Calculated properties

r2SCAN-L gives a neutral Ba vacancy in BaSi [Pnma] (32-atom cell, Si-rich) (remark: doubtful: it includes the strain energy of another functional's geometry) an E_form of 0.96 eV.

PBEsol predicts that In substituting for Cu in CuTi2Te4 [I41/amd] (1 in 4) has a substitutional energy of 0.33 eV.